Simulation summary

compound; space group; case; theory; remark; substitutional energy [eV]
HfOs2; P63/mmc; Zr replacing Hf, 1 in 12; GGA-PBE; -; 0.0
HfZrS2Se2; P-3m1; Te replacing S, 1 in 8; PET-OMAD-S+D3(BJ) (machine-learned potential); -; 1.4
HfZrTaSe6; -; Bi replacing Se (next to 2 Ta and 1 Zr) in a sheet, 1 in 18; MACE-MPA-0 (machine-learned potential); -; 2.0
Sn2GeSi5; Cm; As replacing Si (site 8 of 10), 1 in 30; GGA-PBEsol; doubtful; 0.2
cubic BaSnO3; -; K replacing Ba, 1 in 7; GGA-PBE; doubtful: it includes the strain energy of another functional's geometry; 4.4
TaMoS2Se2; P3m1; As substituting for S (next to 3 Mo), under -1.5% of biaxial strain in the (0001) plane, 1 in 8; rev-vdW-DF2; doubtful: it includes the strain energy of another functional's geometry; 2.1
Ba2IrO4; I4/mmm; N substituting for O (next to 1 Ir), 1 in 20; LDA; -; 4.0
GeSi5C5Sn; R3; In replacing Si (site 2 of 3), 1 in 10; PET-OMat-S (machine-learned potential); -; 3.1
potarite (PdHg); -; Ga replacing Hg, 1 in 16; PET-OMAD-S (machine-learned potential); -; -0.6
Li2InAlS4; I-4; Ga replacing In, 1 in 4; PET-OMat-S+D3(BJ) (machine-learned potential); -; -0.3
Sb4S5Se; P1; Ti replacing Sb (site 2 of 4), 1 in 12; SevenNet-0+D3(BJ) (machine-learned potential); -; -3.0
Nb2CN; P-6m2; B replacing C, 1 in 12; MACE-MPA-0 (machine-learned potential); -; 0.5